Calculated properties

Ni$_{2}$RhPdGe$_{2}$ [P4mm] by r2SCAN meta-GGA => nearest-neighbour bond length d(Ni–Ge) 2.37 Å, nearest-neighbour bond length d(Pd–Ge) 2.44 Å, nearest-neighbour bond length d(Rh–Ge) 2.44 Å